Crystal; Space group; Method; Remark; Result
tetragonal MgCuAgHfTe4; No. 82; DFT (PBEsol); doubtful; mh* (harmonic average over directions) 2.461 mₑ
trigonal RbGeAs; No. 156; PBEsol+D3; doubtful: the gap is so narrow that the bands may be inverted; mh* (harmonic average over directions) 0.178 mₑ
rhombohedral Tl2Ga2SSe3; No. 160; r2SCAN+D3(BJ); -; mh* (harmonic average over directions) 0.350 mₑ
LiCd2InTeSe3; Cm; r2SCAN meta-GGA; -; "mh* (harmonic average over directions) 0.387 mₑ; ω_max(Γ) of the simulation cell 326.3 1/cm; ΔE_mix vs. I-42m LiCd2InTe4 and I-42m LiCd2InSe4 7.480 meV/atom"
rhombohedral Na2MgC2O6; No. 166; TPSS; -; mh* (harmonic average over directions) 1.746 mₑ
monoclinic Ga5Al3Sb7As; No. 6; DFT (PBEsol); -; "mh* (harmonic average over directions) 0.086 mₑ; ω_max(Γ) of the simulation cell 330.3 1/cm; ΔE_mix vs. Amm2 Ga5Al3Sb8 and Amm2 Ga5Al3As8 16.54 meV/atom"
orthorhombic SrCO3; No. 44; rMS-RPBEl; doubtful; mh* (harmonic average over directions) 3.954 mₑ
orthorhombic BAl3P2As2; No. 25; r2SCAN meta-GGA; -; mh* (harmonic average over directions) 0.316 mₑ
MgAl2ZrO6; P-3m1; DFT (PBEsol); -; mh* (harmonic average over directions) 1.979 mₑ
rhombohedral CsBrF2; No. 166; r2SCAN meta-GGA; doubtful; mh* (harmonic average over directions) 3.554 mₑ
orthorhombic indium gallium arsenide InGa4As5; No. 44; HLE16; -; mh* (harmonic average over directions) 0.094 mₑ
orthorhombic barium nitride BaN6; No. 70; optB88-vdW; doubtful; mh* (harmonic average over directions) 4.433 mₑ